First-principles data

## SbScTe$_{3}$, sheet
LDA results
calculated smallest direct gap: 1.081 eV

## CdSc$_{2}$Se$_{4}$, sheet
PBE+D3(BJ) results
calculated smallest direct gap: 1.414 eV

## InS, sheet, two layers, parallel, S over In
HSE06@PBE results
calculated smallest direct gap: 2.133 eV

## SnS2, sheet, two layers, parallel, S over a deeper S
PBE+D3(BJ) results
calculated smallest direct gap: 1.729 eV

## InScSTe2, sheet
HSEsol results
calculated smallest direct gap: 1.704 eV

## PtS2, sheet, two layers, turned 180°, S over a deeper S
PBE results
calculated smallest direct gap: 1.399 eV

## GaS, sheet
LDA+SOC results
calculated smallest direct gap: 2.598 eV

## InSe, sheet, two layers, parallel, Se over a hollow
HSE06 results
calculated smallest direct gap: 1.843 eV

## MoTe$_{2}$, sheet, two layers, parallel, Te over Te
HSE06@PBE results
calculated smallest direct gap: 1.641 eV

## ordered In$_{0.5}$Ga$_{0.5}$Te, sheet, two layers, parallel, Te over Ga
PBE0+D3(BJ)-ATM results
calculated smallest direct gap: 2.207 eV

## GaSe, sheet
HSE06 results
calculated smallest direct gap: 3.105 eV

## GaInSSe, sheet, two layers, parallel, Se over Ga
HSE06@PBE results
calculated smallest direct gap: 1.950 eV

## SnSb2Te4, sheet, two layers, parallel, Te over a deeper Te
HSE06@PBE results
calculated smallest direct gap: 0.539 eV

## Bi$_{2}$Te$_{3}$, sheet, two layers, parallel, Te over Bi
HSE06 results
calculated smallest direct gap: 1.080 eV

## Bi$_{2}$S$_{3}$, sheet, two layers, parallel, S over Bi
LDA (VWN) results
calculated smallest direct gap: 0.699 eV

## MoSe2, sheet
r2SCAN+rVV10 results
calculated smallest direct gap: 1.664 eV